{"formula": "F6Hg2Nb", "sg": "P-31m", "case": "neutral Hg vacancy, 27-site supercell, all Δμ = 0 relative to the elemental phases", "xc": "SevenNet-l3i5 (machine-learned potential)", "remark": "doubtful: it relaxed to a cell whose proportions differ from the given one's by over 8%", "formation energy [eV]": 0.13}
{"formula": "ScZrTiAl", "sg": "P4/nmm", "case": "neutral Zr-on-Ti antisite, 32-atom cell, from the pure elements", "xc": "DFT (r2SCAN)", "formation energy [eV]": -0.01}
{"formula": "GeN2Ti3", "sg": "P63/mmc", "case": "neutral Ge vacancy, 48-site supercell, all Δμ = 0 relative to the elemental phases", "xc": "hybrid DFT (HSE06)", "remark": "doubtful: it includes the strain energy of another functional's geometry", "formation energy [eV]": 1.92}
{"formula": "As3Cd4K", "sg": "R-3m", "case": "neutral As on the Cd site (4-fold site), 32-site supercell, all Δμ = 0 relative to the elemental phases", "xc": "MACE-MPA-0 (machine-learned potential)", "formation energy [eV]": 1.06}